First-principles data

Ba2AuSb (barium gold antimonide) (Fm-3m, #225), neutral gold-on-antimony antisite defect (Au_Sb), supercell size: 32 atoms | PBEsol+D3(BJ) (remark: doubtful) | calculated largest gap near EF 0.268 eV
huntite-type YbAl3B4O12, neutral aluminum vacancy (V_Al), supercell size: 40 atoms | HSEsol (remark: 4f levels left out; 4f moments left out) | calculated largest gap near EF 5.851 eV | calculated occupied-unoccupied gap 0.077 eV | net magnetic moment of the simulation cell (spin only) 3 μB | largest single-site spin moment (m_max) 0.514 μB
Be3ZnTe4 (beryllium zinc telluride) (P-43m, #215), antimony replacing tellurium (Sb_Te), substituted fraction x = 1/32 | GGA-PBEsol | calculated largest gap near EF 1.598 eV | calculated occupied-unoccupied gap 0.000 eV
4H-zinc sulfide (P63mc, #186), carbon replacing sulfur (C_S) (site 1 of 2), substituted fraction x = 1/16 | B3PW91 | calculated largest gap near EF 2.095 eV | calculated occupied-unoccupied gap 0.000 eV | largest single-site spin moment (m_max) 0.630 μB; vs expt.: undoped ZnS (4H, P63mc): band gap 3.85 eV
Mg15PTe16 (R3m, #160) | PBEsol+SOC (remark: doubtful) | calculated largest gap near EF 0.573 eV
wolframite indium tantalate, thallium replacing indium (Tl_In), with 12.5% thallium | GW (G0W0 from PBEsol) | calculated largest gap near EF 4.623 eV | calculated occupied-unoccupied gap 4.623 eV
Ca3GeS4 (Pmm2, #25) | GGA-PBEsol | calculated largest gap near EF 1.131 eV | calculated occupied-unoccupied gap 1.131 eV
two-layer pseudowollastonite (calcium metasilicate), tin replacing silicon (Sn_Si) (site 1 of 2), substituted fraction x = 1/6 | TM | calculated largest gap near EF 3.473 eV | calculated occupied-unoccupied gap 3.473 eV
Bi2WO6 (P42/mnm), neutral H interstitial, 36-atom cell | HSE06 | calculated largest gap near EF 2.450 eV | calculated occupied-unoccupied gap 2.450 eV | net magnetic moment of the simulation cell (spin only) 1 μB | largest single-site spin moment (m_max) 0.767 μB
In2Ga2Se5Te (P1, #1), neutral selenium vacancy (V_Se) (site 1 of 5), supercell size: 30 atoms | HSE06+D3(BJ) | calculated largest gap near EF 1.433 eV | calculated occupied-unoccupied gap 1.433 eV
LuScS2Br2, neutral lutetium vacancy (V_Lu) in a sheet, supercell size: 36 atoms | HISS | calculated largest gap near EF 1.939 eV | largest single-site spin moment (m_max) 0.722 μB
LaAuS2 (Pc) | GW (G0W0 from r2SCAN) | calculated largest gap near EF 2.709 eV | calculated occupied-unoccupied gap 2.709 eV